Crystal & Space group & Case & Functional & Remark & Defect formation energy [eV] \\
\hline
Hf2TaNbC4 & I4/mmm & neutral Hf vacancy, 32-atom cell, from the pure elements & r2SCAN & - & 6.87 \\
Ga3Al5Sb8 & R3m & neutral Sb interstitial, 48-atom cell, from the pure elements & PBEsol & - & 2.58 \\
Ca2Mn2O2SSe & P1 & neutral Se vacancy, 32-atom cell, from the pure elements & PBEsol & doubtful: it relaxed to a cell whose proportions differ from the given one's by over 8% & 3.70 \\
ordered CdS0.875Se0.125 & Pmm2 & neutral point defect V_S (site 1 of 5), 32 atoms per supercell, pure elements as reference & mBEEF & doubtful: it includes the strain energy of another functional's geometry & 3.11 \\
WMo2Se6 & - & neutral point defect V_Mo (site 1 of 2) in a sheet, 27 atoms per supercell, pure elements as reference & PBEsol & - & 5.95 \\
Y2Pt3AgGe4 & P-4m2 & neutral point defect Pt_Y, 30 atoms per supercell, pure elements as reference & rMS-RPBEl & doubtful: it includes the strain energy of another functional's geometry & 4.10 \\
Y4RuIr2 & R-3m & neutral Y vacancy (7-fold site), 28-atom cell, from the pure elements & PBEsol & - & 4.25 \\
Sr3Al2Hf3O12 & R3 & neutral Al vacancy (site 1 of 2), 40-atom cell, from the pure elements & r2SCAN & - & 11.89 \\
La2Pt3AgGe4 & P-4m2 & neutral Ge-on-Pt antisite (5-fold site), 30-atom cell, from the pure elements & PBEsol & - & 1.44 \\
Ge3Si7 & I-4m2 & neutral Si vacancy (site 1 of 4), 50-atom cell, Si-rich & r2SCAN & - & 4.18 \\
Sr2Ag4ZnAl3 & P-4m2 & neutral Sr vacancy, 40-atom cell, from the pure elements & r2SCAN & - & 3.23 \\
CaAgAl6 & P4/mmm & neutral point defect V_Al (5-fold site), 32 atoms per supercell, pure elements as reference & HSE06 & doubtful: it includes the strain energy of another functional's geometry & 1.01 \\
ordered Sn0.0625Ge0.6875Si0.25 & P1 & neutral point defect V_Ge (site 7 of 11), 32 atoms per supercell, pure elements as reference & MACE-MPA-0 (machine-learned potential) & - & 2.23 \\
Hf2Zr2NbS10 & P3m1 & neutral point defect V_S (site 1 of 10), 45 atoms per supercell, pure elements as reference & r2SCAN & doubtful: it includes the strain energy of another functional's geometry & 3.67 \\
ordered Sn0.5Ge2.5N4 & I-4 & neutral point defect Sn_Ge (site 2 of 2), 28 atoms per supercell, pure elements as reference & PBEsol & - & 0.54 \\
La5Pd5Zn2 & C2/m & neutral point defect Pd_Zn, 36 atoms per supercell, pure elements as reference & r2SCAN & - & -0.66 \\
Nb2Ru2Au & P4/mbm & neutral point defect Nb_Au, 30 atoms per supercell, pure elements as reference & HSE06 & doubtful: it includes the strain energy of another functional's geometry & 0.65 \\
WO3 & P-421m & neutral W vacancy, 32-atom cell, W-rich & PET-OMAD-S (machine-learned potential) & - & 12.54 \\
zinc-blende AlAs & F-43m & neutral point defect V_As, supercell of 54 atoms, under arsenic-rich conditions & PET-OMat-S (machine-learned potential) & - & 3.75 \\
W3MoSe4Te4 & P-6m2 & neutral point defect Mo_W (next to 3 Se and 3 Te), 48 atoms per supercell, pure elements as reference & rVV10 & - & -0.54 \\
ZrTaSe2Te2 & P-3m1 & neutral point defect Ta_Te, 24 atoms per supercell, pure elements as reference & r2SCAN+D3(BJ) & - & 3.20 \\
TiNb2Ge6 & C222 & neutral point defect V_Nb, 36 atoms per supercell, pure elements as reference & PBEsol & - & 3.21 \\
Ru2CoPtAl4 & Cmmm & neutral point defect Ru_Pt, 32 atoms per supercell, pure elements as reference & r2SCAN & - & 1.04 \\
Sc2InN3 & Pmmm & neutral point defect V_N (site 4 of 4), 48 atoms per supercell, pure elements as reference & mBEEF & doubtful: it includes the strain energy of another functional's geometry & 4.40 \\
WMo3Se6Te2 & P-6m2 & neutral point defect W_Mo (site 1 of 2), 36 atoms per supercell, pure elements as reference & vdW-DF2 & doubtful: it includes the strain energy of another functional's geometry & 0.48 \\
CaZrIr2 & P4/mmm & neutral Ca-on-Zr antisite, 32-atom cell, from the pure elements & r2SCAN & - & 2.27 \\
Ti2Mn2Rh2GaAl & P-4m2 & neutral point defect Rh_Ti (site 2 of 2), 32 atoms per supercell, pure elements as reference & r2SCAN & doubtful: the cells may be in different spin or electronic states, so their differences needn't come from the stated change & 0.74 \\
Rb2As3 & Fmmm & neutral point defect V_Rb (8-fold site), supercell of 30 atoms, under rubidium-rich conditions & LDA & doubtful: it includes the strain energy of another functional's geometry & 1.98 \\
InGa3AlN5 & Imm2 & neutral point defect V_Al, 50 atoms per supercell, pure elements as reference & r2SCAN & - & 9.29 \\
InAl2P3 & P3m1 & neutral point defect V_P (site 4 of 6), 48 atoms per supercell, pure elements as reference & PBEsol & doubtful & 2.27 \\
Ca2HfZrSb4 & P2/m & neutral point defect V_Ca (site 1 of 2), 32 atoms per supercell, pure elements as reference & PBEsol & - & 3.24 \\
HgZn5S3Se3 & Pmm2 & neutral point defect V_Se (site 1 of 3), 24 atoms per supercell, pure elements as reference & PBEsol+D3 & doubtful: it includes the strain energy of another functional's geometry & 2.50 \\